Computed values

- Mg<sub>14</sub>AlSb (magnesium aluminum antimonide) (P-6m2, no. 187), -2.4% biaxial strain in the (10-10) plane: SevenNet-l3i5 (machine-learned potential) atomic volume 22 A^3/atom
- SrAl<sub>2</sub>PbO<sub>6</sub> (strontium aluminum lead oxide) (P4/mmm, no. 123): DFT-r2SCAN atomic volume 11 A^3/atom
- GeSSe (C2), C2 order: DFT-PBEsol atomic volume 25 A^3/atom
- Tl<sub>2</sub>SbBi (P4/mmm, no. 123), +1% uniaxial strain along [001]: PET-OMAD-S (machine-learned potential) atomic volume 29 A^3/atom